Computed values

HfZrO4 (Pc), Al on Zr's site next to F on O's site, polar orthorhombic phase, Hf and Zr in alternate (001) planes, charge +1, spin 1/2, on the O site with 2 Hf and 1 Zr at a mean 2.11 Å, about C1 symmetry, nucleus: O with 1 Al at 1.97 Å, 1 Zr at 2.08 Å, 1 Hf at 2.23 Å and 1 O at 2.27 Å, 2.27 Å from the atom with the most spin
functional: r2SCAN on HSE06 geometries
remark: a lower, rearranged state exists; in a test radical the isotropic part was over 25% off the all-electron value
isotropic ¹⁷O hyperfine coupling a: -64.1 MHz
axial ¹⁷O hyperfine coupling b (A∥ = a + 2b): -44.9 MHz

baddeleyite (zirconium dioxide), Mg-for-Zr substitution neighboring a Hf-for-Zr substitution, charge -1, spin 1/2, about C1 symmetry, nucleus: O with 1 Mg at 2.18 Å, 1 Zr at 2.20 Å and 1 Hf at 2.23 Å, with the most spin
functional: r2SCAN on HSE06 geometries
remark: this charge is never the stable one; in a test radical the isotropic part was over 25% off the all-electron value
isotropic ¹⁷O hyperfine coupling a: -90.9 MHz
axial ¹⁷O hyperfine coupling b (A∥ = a + 2b): -117 MHz

monoclinic hafnia (P21/c), Lu-for-Hf substitution, charge +1, spin 1, about C1 symmetry, nucleus: O with 3 Hf at 2.05 to 2.15 Å, 2.66 Å from the atom with the most spin
functional: PBEsol on HSE06 geometries
remark: a lower, rearranged state exists
isotropic ¹⁷O hyperfine coupling a: -2.59 MHz
axial ¹⁷O hyperfine coupling b (A∥ = a + 2b): -4.88 MHz
net spin on the atom (in its Voronoi cell): 0.069 electrons

α-Al2O3 (R-3c), N on O's site next to Si on Al's site, charge -1, spin 1/2, about C1 symmetry, nucleus: O with 3 Al at 1.77 to 1.89 Å, 2.49 Å from the atom with the most spin
functional: HSE06
remark: this charge is never the stable one
isotropic ¹⁷O hyperfine coupling a: -101 MHz
axial ¹⁷O hyperfine coupling b (A∥ = a + 2b): -12.7 MHz
quadrupole coupling eQVzz/h of ¹⁷O: 3.04 MHz
field-gradient asymmetry η: 0.65
net spin on the atom (in its Voronoi cell): 0.099 electrons
net s spin on the atom (in its PAW sphere): 0.011 electrons